Formula & Symmetry & Case & Functional & Result \\
\hline
Cl$_2$Fr$_4$O(100) & I4/mmm & 11.6 Å slab & DFT-PBEsol & calculated smallest direct gap 0.700 eV \\
Sc2MnNi2 & C2/m & neutral Mn vacancy, 30-atom cell & DFT-r2SCAN & density of states within about 0.4 eV of the Fermi level 0.759 states/eV per atom; spin polarisation near the Fermi level -3.85 %; net spin moment of the cell 3.632 μB; largest spin moment on one atom 3.826 μB \\
Au$_4$Ti$_3$(100) & I4/mmm & 6.7 Å slab & DFT-PBEsol & density of states within about 0.2 eV of the Fermi level 1.098 states/eV per atom; spin polarisation near the Fermi level 22.02 %; largest spin moment on one atom 1.064 μB \\
AgC$_8$CuN$_6$ & Cm & - & SevenNet-0+D3(BJ) (machine-learned potential) & volume 14 Å³/atom \\